Calculated properties

According to GGA-PBEsol, the band of the antisymmetric Si-H stretch of SiH3 bonded to Ge (2 modes per cell) at the reacting site after the step SiH4(g) → SiH3* + H* (at neighbouring atoms of two dimers in one row (bare Si and bare Ge)) on silicon (001) (clean, 2x1 reconstruction) (2.4 nm² per periodic cell) (remark: not checked against measurements; the product may have lower forms) has an infrared intensity (per cell, field normal to the surface) of 4.3 km/mol.
At the rev-vdW-DF2 level, the band of the Si-O stretch of OH bonded to Si (mixed with the motion of the slab's own bonds; bend of OH bonded to Si; 6 modes per cell) at the reacting site before the step O-H* + O-MoCl4* → (O)2MoCl3* + HCl (earlier: MoCl5 binds at O-H and loses Cl as HCl) on amorphous SiO2 with 4.1 OH per nm² (1.5 nm² cell) (remark: not checked against measurements; one small patch, and a learned potential made the glass) shows an infrared intensity (per cell, field normal to the surface) of 470 km/mol.
At the GGA-PBEsol level, the band of the O-H stretch of hydrogen-bonded OH bonded to two Al (one mode per cell) at the reacting site after the step O-H* + SiCl4 → O-SiCl3* + HCl on surface-hydroxylated α-Al₂O₃(0001) with bridge-bonded OH at an areal density of 15.3 nm⁻² (1.4 nm² per periodic cell) (remark: not checked against measurements; the product may have lower forms; rough, from few k-points) shows an infrared intensity (per cell, summed over both in-plane directions) of 190 km/mol.
According to GGA-PBEsol, the band of the bend of NH bonded to two Si (2 modes per cell) at the reacting site after the step N-H* + SiH3(NiPr2) → N-SiH3* + HNiPr2 on β-Si₃N₄(0001) covered with NH₂ (6.0 nm⁻²) and NH (6.0 nm⁻²) (1.5 nm² per periodic cell) (remark: not checked against measurements; the product may have lower forms) has an infrared intensity (per cell, field normal to the surface) of 90 km/mol.